{"formula": "B substituting for one Ru atom in the outermost plane of stepped Ru(10-15)", "xc": "BEEF-vdW on rescaled rev-vdW-DF2 geometries", "remark": "the same calculation in rev-vdW-DF2 missed its lab check on pure metals", "substitution energy E_sub with BH3 gas minus 3/2 H2 as the B reservoir and solid Ru as the Ru reservoir [eV]": -1.04, "ΔE_seg (this site minus the equivalent site at 3.9 Å depth) [eV]": -2.09}
{"formula": "O_i defect in amorphous In-Zn oxide, cation ratio In:Zn = 2:1", "case": "at a site where it rests at charge 0 as a peroxide ion, with O bonded to Zn at 2.08 Å, In at 2.18 Å, In at 2.44 Å, and O bonded to In at 2.26 Å, In at 2.27 Å", "xc": "HSE06", "remark": "a learned potential made the glass; not checked against measurements, and a related check on crystals missed; the RPA puts such levels lower in energy; one site in one model; includes a lasting rearrangement of the glass", "trap depth Ec − Et (0/2-) [eV]": 0.80}
{"formula": "H interstitial in amorphous In-Ga-Zn-O (In:Ga:Zn = 3:1:1)", "case": "168-atom sample no. 1", "xc": "HISS", "remark": "a learned potential made the glass; the activation energy is too high, to judge by measurements; the highest saddle's energy is only estimated", "macroscopic migration barrier, highest saddle on the easiest long-range path minus deepest-site energy, q = +1 [eV]": 1.40}
{"formula": "dissociation of adsorbed CH2C(O)O into adsorbed CHC(O)O and H on Mo(110)", "xc": "rev-vdW-DF2", "remark": "not checked against measurements", "ΔE_rxn (species adsorbed separately) [eV]": 0.02}